Simulation summary

Compound  Space group  System  Method  Result
cubic Mn2Al3  P4_132, #213  -  r2SCAN meta-GGA  density 4.54 g/cm³; energy above competing phases 92 meV/atom; cohesive energy 3.65 eV/atom; states at Fermi level 0.42 per eV per atom
monoclinic ScZr2Br2Cl5  C2, #5  -  r²SCAN+rVV10  energy of formation -2.07 eV/atom
monoclinic NiRh3Pt  Cm, #8  -  DFT (PBE)  largest atomic moment 0.37 μB; magnetisation 0.12 T; size of the spin polarisation at Fermi level 1 %; lead of parallel spins over the best other order 0.0 meV per magnetic atom
Ge2H6ICl  Cm  -  rev-vdW-DF2  energy of formation -0.09 eV/atom
KVO2F  Pmm2  -  r2SCAN meta-GGA  net moment 0.00 μB/atom
cubic UCo2  Fd-3m, #227  -  r2SCAN meta-GGA  net moment 0.27 μB/atom
Li7Cu2Si  Imma  -  r2SCAN meta-GGA  net moment 0.00 μB/atom
HfTiCo6Be2B2  P6/mmm  no spin  r2SCAN meta-GGA  bulk modulus 220 GPa